First-principles data

[r2SCAN meta-GGA] ScSnSbTe4, sheet (remark: doubtful): VBM depth below vacuum = 4.53 eV
[DFT (PBEsol)] Ga5SbSe9, freestanding sheet (remark: doubtful): VBM depth below vacuum = 5.69 eV
[DFT-LDA] AgInI2, freestanding sheet, uniaxial strain ε_xx = +1.6%, x ∥ shortest lattice vector: VBM depth below vacuum = 5.41 eV
[r2SCAN meta-GGA] Bi2InSbS6, freestanding sheet (remark: doubtful): VBM depth below vacuum = 6.07 eV
[DFT-LDA] GeSnSe4, sheet: VBM depth below vacuum = 5.87 eV
[HSE06 hybrid DFT] Sn2BiNbO6, freestanding sheet, strained +3.2% along both in-plane axes: VBM depth below vacuum = 6.07 eV
[HSE06 hybrid DFT] ZrTiSnSe6, freestanding sheet, strained +1.2% along both in-plane axes: VBM depth below vacuum = 6.31 eV
[PW91] PTeAsSe2, freestanding sheet, uniaxially strained in-plane by +6%, normal to a shortest lattice vector (remark: doubtful: the k-points may have missed a band edge, or a crossing of bands): VBM depth below vacuum = 4.47 eV
[HSE06 hybrid DFT] CdMnCl4, freestanding sheet, strained +3.6% along both in-plane axes: VBM depth below vacuum = 7.95 eV
[DFT (PBEsol)] WMoSe4, sheet, +3% biaxial strain in its plane: VBM depth below vacuum = 5.39 eV
[DFT (PBE)] MnFeP2S6, freestanding sheet: VBM depth below vacuum = 5.24 eV
[DFT (PBEsol)] ordered InTe0.5Se0.5, freestanding sheet, in-plane uniaxial ε = +2%, ⊥ shortest lattice translation, other dimensions kept constant (remark: doubtful): VBM depth below vacuum = 5.37 eV
[DFT (PBE)] cadmium monoxide, freestanding sheet: VBM depth below vacuum = 3.78 eV
[DFT (PBE)] ordered GaTe0.5Se0.5, freestanding sheet (remark: doubtful): VBM depth below vacuum = 5.19 eV
[r2SCAN meta-GGA] SnGeRhVTe6, freestanding sheet, strained +2.4% along both in-plane axes (remark: doubtful): VBM depth below vacuum = 5.32 eV
[WC] BiSbTe3, freestanding sheet: VBM depth below vacuum = 5.23 eV
[r2SCAN+D3(BJ)] Ga6TeSe2S3, freestanding sheet, uniaxial strain ε_xx = +0.8%, x ∥ shortest lattice vector (remark: doubtful): VBM depth below vacuum = 6.27 eV
[DFT (PBEsol)] ordered W0.5Mo0.5S2, freestanding sheet, in-plane uniaxial ε = +6%, ⊥ shortest lattice translation, other dimensions kept constant: VBM depth below vacuum = 5.71 eV
[HSE06 hybrid DFT] HfSeTe, sheet: VBM depth below vacuum = 4.83 eV
[HSE06@PBE] Sn3PbO4, freestanding sheet, uniaxially strained in-plane by -0.8%, normal to a shortest lattice vector (remark: doubtful): VBM depth below vacuum = 6.09 eV
[PBE0@PBE] BiSbSe3, freestanding sheet (remark: doubtful): VBM depth below vacuum = 6.41 eV
[r2SCAN meta-GGA] ordered In0.75Ga0.25S, freestanding sheet, strained +1% along both in-plane axes (remark: doubtful): VBM depth below vacuum = 6.65 eV
[DFT (PBE)] ordered In0.5Ga0.5Te, freestanding sheet (remark: doubtful): VBM depth below vacuum = 5.04 eV
[DFT (PBEsol)] Sb2Te3, sheet, +0.8% uniaxial strain along a shortest lattice vector: VBM depth below vacuum = 4.95 eV
[rev-vdW-DF2] Pb4SSeTe2, sheet (remark: doubtful): VBM depth below vacuum = 4.73 eV
[HSE06 hybrid DFT] MoS2, sheet, on the lattice of MoSe2: VBM depth below vacuum = 6.16 eV
[DFT (PBEsol)] SnCdSe2, freestanding sheet (remark: doubtful): VBM depth below vacuum = 5.46 eV
[HSE06@PBE] GeBiSbTe4, freestanding sheet, strained +1% along both in-plane axes (remark: doubtful): VBM depth below vacuum = 5.41 eV
[HSE06@PBE] MoSe2, sheet, +1.2% uniaxial strain in its plane, at right angles to a shortest lattice vector: VBM depth below vacuum = 5.43 eV
[PBE+SOC] GaSbSTe2, freestanding sheet (remark: doubtful): VBM depth below vacuum = 5.50 eV
[DFT (PBEsol)] ordered WSe0.5Te1.5, freestanding sheet, strained +0.75% along both in-plane axes (remark: doubtful): VBM depth below vacuum = 4.56 eV
[DFT (PBEsol)] Sn4S2SeTe, sheet, on the lattice of Ge4S2SeTe (remark: doubtful): VBM depth below vacuum = 4.22 eV